First-principles data

* Sm2Zn5As6 [No. 156]: DFT-r2SCAN (remark: 4f moments left out) net magnetic moment 0.0 μB/atom
* Rb2FeO3 [Cmcm]: r²SCAN+U (remark: the magnetic order is undecided) net magnetic moment 0.7 μB/atom
* Sr2NiRuO6 [I4/m]: DFT-r2SCAN (remark: the magnetic order is undecided) net magnetic moment 0.4 μB/atom
* Ca2CoNiGe4 [Amm2]: DFT-r2SCAN net magnetic moment 0.0 μB/atom
* CuInGeS4 [No. 82]: r²SCAN+rVV10 net magnetic moment 0.0 μB/atom
* DyMg8 [No. 139]: DFT-PBE (remark: 4f moments left out) net magnetic moment 0.0 μB/atom
* CsNa2Sb [No. 59]: r²SCAN+rVV10 net magnetic moment 0.0 μB/atom
* ReTeS [No. 216]: DFT-r2SCAN net magnetic moment 0.0 μB/atom
* AgPbOBr [P4/nmm]: r²SCAN+rVV10 net magnetic moment 0.0 μB/atom
* Bi2InSe4I [No. 12]: HSEsol net magnetic moment 0.0 μB/atom
* Na3GdO3 [Pm-3m]: DFT-HSE06 net magnetic moment 1.0 μB/atom
* RbScO2 [No. 194]: DFT-HSE06 net magnetic moment 0.0 μB/atom
* barium azide (Ba(N3)2) [No. 11]: DFT-r2SCAN net magnetic moment 0.0 μB/atom
* LiCrBr3 [No. 161]: r²SCAN+rVV10 net magnetic moment 0.8 μB/atom
* IrPS [No. 31]: DFT-r2SCAN net magnetic moment 0.0 μB/atom
* lead fluoride (PbF2) [No. 190]: r²SCAN+rVV10 net magnetic moment 0.0 μB/atom
* CsMgCd [I-42m]: DFT-r2SCAN net magnetic moment 0.0 μB/atom
* Ni3GaSb [No. 187]: DFT-r2SCAN net magnetic moment 0.0 μB/atom
* KCu2F4 [P-1]: r²SCAN+rVV10 (remark: the magnetic order is undecided) net magnetic moment 0.1 μB/atom
* MoIrAl2 [No. 129]: DFT-PBE net magnetic moment 0.0 μB/atom
* SrPSe3 [No. 14]: DFT-PBE net magnetic moment 0.0 μB/atom
* CsScS2 [No. 15]: DFT-HSE06 net magnetic moment 0.0 μB/atom
* K2PtS2 [No. 71]: HSEsol net magnetic moment 0.0 μB/atom
* EuCdSi [No. 186]: DFT-r2SCAN net magnetic moment 2.3 μB/atom